Computed values

crystal & functional & rms displacement along one axis at 298 K (Hf) [Å] & rms displacement along one axis at 298 K (Se) [Å] \\
\hline
CdI2-type hafnium(IV) selenide & r²SCAN+rVV10 & 0.096 & 0.091 \\